First-principles data

| Crystal | Space group | System | Theory | Remark | Result |
|---|---|---|---|---|---|
| RuO2⁺ + I + 2e⁻ channel in electron ionization of gaseous RuO2I | - | - | ωB97M-V//ωB97X-D3(BJ) | not checked against measurements; includes a large, rough spin-orbit shift | thermochemical threshold energy at 0 K 11.95 eV |
| wet chemical oxidation of the Si-Sn bond in SiGeSn (cluster model SiF3-SnH3) by HO2⁻ in water | - | 3 extra explicit H2O, [etchant] = 1 M, multistep oxidation pathway | ωB97M-V/C-PCM//B3LYP-D4 | this method missed its lab check; the change with temperature is unreliable; B3LYP-D4 and ωB97M-V disagree, so the saddle may be misplaced | log10 of the Eyring rate per bond in s⁻¹ (80 °C, 1 mol/L of etchant) 5.8 |
| S in place of one W atom 4.4 Å below the W(110) surface | - | - | BEEF-vdW on rescaled rev-vdW-DF2 geometries | the same calculation in rev-vdW-DF2 missed its lab check on pure metals | substitution energy (S taken from gaseous H2S minus H2, W returned to solid W) 2.52 eV |
| isolated Ta adatom on H-passivated Si(111) with one H per top-layer Si atom | - | allowing chemical reaction with the surface | HSE06+D3(BJ)//r²SCAN+rVV10 | the same calculation in r2SCAN+rVV10 missed its lab check; it reacts with the surface, and a lower structure may well be missing | binding energy against the free atom (positive if bound) 4.65 eV |
| amorphous Ga-Zn oxide (Ga:Zn = 1:5) | - | Ga atom (with a share of the trapped electrons; neighbours O at 1.82, 1.88 and 1.89 Å; nearest metal Ga at 2.59 Å; 1.58 Å from the defect) at an O vacancy (charge 0; the missing O was bonded to 2 Ga and 1 Zn; nearest metals Ga at 1.4 Å, Ga at 1.6 Å, Zn at 1.7 Å, Zn at 3.3 Å and Zn at 3.4 Å) | r2SCAN meta-GGA | not checked against measurements; a learned potential made the glass; with the core hole its sign may differ | initial-state Ga 1s binding-energy shift (relative to its element's mean in the defect-free film) 0.52 eV; initial-state Ga 1s binding-energy shift (relative to the same atom without the defect) 0.49 eV |
| bare Ru(0001) | - | reaction [C2H2N3]H* + Ru(EtCp)2 → [C2H2N3]Ru(EtCp)* + EtCpH (Ru(EtCp)2 = bis(ethylcyclopentadienyl)ruthenium) at a full inhibitor layer of 1,2,4-triazole (bound by triazole → C2H3N3*; 3.8 per nm²), less one molecule per cell,, 1.57 nm² cell | rev-vdW-DF2//r²SCAN+rVV10 | not checked against measurements | reaction energy (from the separated reactants to the adsorbed products) 0.19 eV |
| gaseous SiEtCl2⁺ | - | singlet, cation of: dichloro(ethyl)silicon | ωB97X-D3(BJ) | - | Hirshfeld charge on the Si atom 0.64 e; Hirshfeld charge on the ethyl ligand 0.18 e; Hirshfeld charge on each Cl atom 0.09 e |
| bare C54-TiSi2(001) | - | MoCl5 adsorbed on a full inhibitor layer of aniline (bound by aniline → C6H6N* + H*; 4.5 per nm²), less one molecule per cell,, 1.57 nm² cell, gas at 10 Pa | transition-state theory on rev-vdW-DF2//r²SCAN+rVV10 | not checked against measurements; the slab has a lower form; with estimated vibrations | log10 of the equilibrium fractional coverage by the intact molecule, ignoring reactions (400 °C) -1.8 |
| the gas-phase dissociative electron attachment e⁻ + Ru(NH2) → Ru⁻ + NH2 | - | - | CCSD(T)//ωB97X-D3(BJ) | not checked against measurements; an atom's spin-orbit lowering may be too small | thermochemical threshold energy at 0 K 1.62 eV |
| the gas-phase dissociative electron attachment e⁻ + InF(OH)2 → InF(OH)⁻ + OH | - | - | ωB97M-V//ωB97X-D3(BJ) | not checked against measurements | thermochemical threshold energy at 0 K 0.67 eV |
| splitting of chemisorbed CH3CH2CH3 into adsorbed CH3CH2CH2 and a hydrogen adatom on Si-terminated CoSi2(111) | - | - | r²SCAN+rVV10//rev-vdW-DF2 | not checked against measurements | reaction energy (each species adsorbed separately) -0.32 eV |
| RhCl(CO)2* dissociation into RhCl(CO)* and CO* on Cl-precovered Rh(111) (3.0 Cl/nm²) | - | surface cell area 1.01 nm² | r²SCAN+rVV10//rev-vdW-DF2 | the same calculation in rev-vdW-DF2 missed its lab check on clean surfaces' barriers; the slab's lower magnetic state isn't used | activation barrier from the adsorbed reactant 0.14 eV; reverse activation barrier from the separately adsorbed products 0.62 eV; energy of the transition state relative to the gas-phase reactant -3.82 eV; energy of the transition state less that on the clean surface, both relative to the gas 0.00 eV |
| aqueous conversion of [Zr(CHO2)(OH)3(H2O)2] (distorted octahedral, singlet, ligand bound by 1 carboxyl O) to [Zr(CHO2)(OH)3(H2O)3] (pentagonal bipyramidal, singlet, ligand bound by 1 carboxyl O) | - | balanced by liquid water; ligand, in any protonation state: formate | LC-ωPBE-D3(BJ)/SMD//B3LYP-D4 with no outer waters | not checked against measurements | standard Gibbs energy change at 25 °C 38.4 kJ/mol |
| SiClOCH(CH2N(CH3)2)(CH3)(a) fragmentation to SiOCH(CH2N(CH3)2)(CH3)(a) + Cl(a) on (111)-oriented NiSi2 with a terminating layer of Si | - | - | RPBE//rev-vdW-DF2 | not checked against measurements | reaction energy (each species adsorbed separately) -0.20 eV |
| Zr(NEtMe)4 adsorbed on bare Mo(110) | - | intact molecule, surface coverage 0.65 nm^-2 | vdW-DF2 | the same calculation in r2SCAN+rVV10 missed its lab check | adsorption energy (negative if bound) -1.76 eV |
| an isolated pair of neutral Ti and Zr atoms | - | lowest electronic state found, spin-unrestricted | scalar-relativistic r²SCAN | - | expectation value of S² (1.2 Å apart) 1.00; expectation value of S² (1.3 Å apart) 1.00; expectation value of S² (1.4 Å apart) 1.00; expectation value of S² (1.5 Å apart) 1.00; expectation value of S² (1.6 Å apart) 1.01; expectation value of S² (1.8 Å apart) 2.01 |
| gaseous TaCl3(OEt) | - | name: trichloro(ethoxo)tantalum | ωB97X-D3(BJ) | - | Ta-Cl distance (center to ligand) 2.301 Å; Ta-O distance 1.851 Å; smallest Cl-Ta-Cl angle 100 degrees; largest Cl-Ta-Cl angle 127 degrees; smallest Cl-Ta-O angle 101 degrees; largest Cl-Ta-O angle 129 degrees |
| solid Hf(C5H4SiMe3)(C7H7) (C5H4SiMe3 has SMILES C[Si](C)(C)c1cc[cH-]c1, C7H7 has SMILES C1=CC=C[CH-]C=C1) | - | molecular crystal, sp. gr. P21/c, Z(primitive) = 4, assumed isotypic with the Zr analogue | r²SCAN+rVV10//rev-vdW-DF2 | the same calculation in rev-vdW-DF2 missed its lab check on differences between like compounds | static sublimation energy (no vibrations) 122.0 kJ/mol; sublimation enthalpy at 298 K 116.4 kJ/mol |
| the gas-phase reaction [GaCl2(NEtMe)]2 → 2 GaCl2(NEtMe) | - | - | ωB97M(2)//PBE0-D3(BJ) | not checked against measurements | dissociation enthalpy at 298 K 247.5 kJ/mol |
| t-Hf0.5Zr0.5O2:Co (P42/nmc) with 9.38% Co on the cation sublattice and 4.69% charge-compensating V_O on the O sublattice | - | cell and ions relaxed to zero stress, single Zr15Hf14Co3O61 SQS cell | HSE06 hybrid DFT | not checked against measurements; the tetragonal cell is distorted, and is tetragonal only on average | mean optical permittivity 4.48 |
| clean NiSi(010) (Pnma setting, b the shortest axis) | - | O atom (bonded to C, and to Si of the surface; O-C 1.30 Å, O-surface Si 1.81 Å) of intact adsorbed W(CO)6, coverage = 0.89/nm2 | r²SCAN+rVV10 | the thin slab distorts; the surface is metastable, as it has a lower form; a bond of the surface opens | height above the adsorbate-free surface's top heavy atom 1.5 Å |
| Co at the Rh(111)/3C-SiC(111) coincidence interface with Si-terminated SiC | - | 1 solute per 0.75 nm², 4:3 surface unit cell match, twist angle 30°, SiC strain 0.7% and 0.7% | r2SCAN meta-GGA | not checked against measurements; an idealized interface, with no sites tried inside the SiC; may not be fully relaxed; the conductor would break within itself first | free-surface segregation energy from a substitutional site in bulk Rh (negative if bound) (solute on the Rh fracture surface) -0.29 eV |
| O vacancy with Mg in place of Hf beside it near the interface of amorphous HfO2 on amorphous In2O3 | - | z = 0.0 Å into amorphous HfO2, with z = 0 at interface 1 | HSE06 hybrid DFT | one site in one model | net spin moment (charge state +2) 0.00 μB |
| chd adsorbed on Si-terminated TiSi(210) (axes b < c < a) | - | chd: 1,3-cyclohexadiene | optB88-vdW//rev-vdW-DF2 | the same calculation in rev-vdW-DF2 missed its lab check | adsorption energy (negative if bound) -1.18 eV; formation energy (against CH4(g) and H2(g)) 5.32 eV |
| splitting of the adsorbed acetylacetonate complex IrO(acac) into surface-bound Ir(acac) and O species on Ir(211) | - | acac: acetylacetonate | optB88-vdW//rev-vdW-DF2 | the same calculation in rev-vdW-DF2 missed its lab check; the barrier may be too low, as DFT didn't follow the whole path | activation barrier from the adsorbed reactant 0.55 eV |
| diamond-cubic Ge | Fd-3m | N on Ge's site next to a vacancy of Ge, net spin 0 μB at charge -1 and 1 μB at charge -2 | HISS | the spin is unsure; such values missed their lab check | vertical emission energy if radiative (electron capture at charge -1) 0.35 eV; vertical photoionization energy (electron release from charge -2) 0.60 eV; vertical emission energy if radiative (hole capture at charge -2) 0.47 eV; vertical photoionization energy (hole release from charge -1) 0.71 eV |
| one hafnium atom on an unsupported 1H-WS2 monolayer with a pair of sulfur vacancies stacked directly above one another in the two faces | - | transition state for permeation through the layer | r²SCAN+rVV10 | - | deformation energy of the sheet 9.59 eV |
| monoclinic hafnium oxide | - | indium-for-hafnium substitution neighboring a vacant oxygen site, charge 0, spin 1/2, on the O site with 3 Hf at a mean 2.08 Å, about C1 symmetry, nucleus: Hf with 6 O at 1.99 to 2.22 Å, 3.26 Å from the atom with the most spin | HSE06 hybrid DFT | this charge is never the stable one; the isotropic part lacks core polarization | isotropic ¹⁷⁷Hf hyperfine coupling a 56.4 MHz; axial ¹⁷⁷Hf hyperfine coupling b (A∥ = a + 2b) 5.36 MHz |
| amorphous silicon oxycarbide with 9% C and no H (modelled as Si42C10O64) | - | reaction Si-C + H2O → Si-OH + H-C of one molecule with one Si-C bond, at one 1.98 Å bond picked for a low product, with the attacked Si bonded to 3 O and 1 C, and the leaving C to 4 Si at angles of 108°, 108° and 120° to the bond | transition-state theory on r²SCAN+rVV10 | not checked against measurements; the glass is a bond-switching model; other bonds change too; the highest of 3 saddles; rough, as the saddle's unstable mode wasn't resolved; a higher saddle may lie on the way; no tunnelling or back reaction | log10 of the rate per bond in s⁻¹ (in equilibrium with the gas at 1 bar, 400 °C) -0.5; log10 of the rate per bond in s⁻¹ (in equilibrium with the gas at 1 bar, 900 °C) 1.6 |
| amorphous multicomponent oxide with In, Ga and Zn cations in a mole ratio of 2:1:1 | - | O atom (neighbours Zn at 1.96 Å (which has 4 O), Zn at 1.98 Å (4 O), In at 2.25 Å (5 O), In at 2.29 Å (6 O); 2.46 Å from the defect) at interstitial H (charge -1; as H on metal; nearest metals Zn at 1.6 Å, In at 2.1 Å, Ga at 2.7 Å, Zn at 2.8 Å and In at 3.2 Å) | LAK on r²SCAN geometries | such values missed their lab check; a learned potential made the glass; usually not the lowest form at this charge | quadrupole coupling C_Q of ¹⁷O 4.48 MHz; field-gradient asymmetry η 0.80 |
| a 3-atom W cluster on β-Si3N4(10-10) with 4.5 NH2 and 4.5 NH per nm² | - | - | r²SCAN+rVV10 | this method missed its lab check; reactions weren't searched for, so a lower one may exist | energy of a form that breaks surface bonds, relative to the lowest intact form -0.44 eV |
| polar Pca2₁ phase of Hf0.5Zr0.5O2 with 6.25 cat.% Al and compensating vacancies on 1.56% of O sites | - | (001) layer strained biaxially by +2%, random alloy modelled by a single Hf15Zr15Al2O63 SQS, no domain walls, long axis as 1 and polarization direction as 3, fluorite taken as the nonpolar reference | DFT (PBEsol) | not checked against measurements | piezoelectric constant d33,f of a clamped film (along its normal) -5.12 pm/V |